formula  symmetry  case  theory  theoretical E_g [eV]
TiPt2S6  P-3m1  on the lattice of TiSn2S6  r²SCAN+rVV10  0.5